[r2SCAN meta-GGA] LiYbF4 (I41/a) (remark: without LO-TO splitting): maximum zone-center phonon frequency (no LO-TO splitting) = 475 1/cm